Compound; Symmetry; Case; Functional; Remark; Result
Al7BN8; Cm, #8; vanadium-on-aluminum substitution, atomically ordered alloy, substitution at the 4b Wyckoff site, 4 neighbouring N atoms, average site–N distance 1.90 Å; HSE06; "the carriers may be the host's own; a charge may not be stable; this method missed its lab check"; q_min (lowest stable charge state) -2 e
PtSiY; Pnma, #62; geometry optimized at the r²SCAN level, axis convention b < a < c; r2SCAN + Boltzmann transport with a constant mean free path; "this method missed its lab check; so anisotropic that a polycrystal's value can lie far from the mean"; "apparent carrier concentration from the magnitude of the mean Hall coefficient at 295 K 3.20 ×10²² cm⁻³; Hall mobility at 295 K divided by the mean free path in nm 1.18 cm2/V·s"